formula	space group	case	method	remark	result
LiIrSe2	P-3m1	-	PBEsol	-	formation enthalpy -0.65 eV per atom
Co2AlSi2	P-3m1	-	HSE06	-	mean atomic volume 11.9 Å^3/atom
HfRhCuSn	No. 216	-	PBEsol	without LO-TO splitting	top zone-centre optical mode 166 cm-1
SrCaRu₂P₂	No. 74	-	LDA	doubtful: it includes the strain energy of another functional's geometry	formation enthalpy -0.87 eV per atom
Rb2MnI4	I4/mmm	-	r²SCAN	doubtful	electron band mass 1.28 m₀
Rb₂CdF₂Cl₂	No. 139	at 6 GPa	AM05	-	mean atomic volume 20.8 Å^3/atom
Mg₂Cd₃S₃Se₂	No. 160	biaxial ε∥ = +3%, (0001) plane	HSE06	-	mean atomic volume 26.7 Å^3/atom
CoPt₄	No. 87	-	rVV10	-	DOS near EF (about ±0.4 eV) 1.399 states/eV per atom; spin polarization near EF -29.51 %; highest spin moment of any atom 2.004 μ_B
PbSi₅C₆	No. 115	-	GFN1-xTB (tight binding)	-	bulk elastic modulus 186 GPa
Pt3SSe5	P3m1	-	HSE06+D3(BJ)	doubtful: it relaxed to a cell whose proportions differ from the given one's by over 8%	DOS near EF (about ±0.2 eV) 0.165 states/eV per atom
YLu₃O₈	No. 8	-	r2SCAN+D3(BJ)-ATM	doubtful	hole conductivity effective mass (directional harmonic mean) 2.091 m₀
Ru₂CoAl₄	No. 166	-	rev-vdW-DF2	-	formation enthalpy -0.48 eV per atom
Ca₂V₂O₇	No. 12	-	PET-OMAD-S (machine-learned potential)	-	mean atomic volume 14.6 Å^3/atom
As₃AlN₃P	No. 156	-	r²SCAN	-	calculated bandgap energy 0.00 eV
Ge₅C	No. 4	+4.5% [010] uniaxial strain, lateral dimensions fixed	PBEsol	-	calculated bandgap energy 0.00 eV
Ca2ZnO2ClBr	I4mm	-	PBEsol	doubtful	electron band mass 0.35 m₀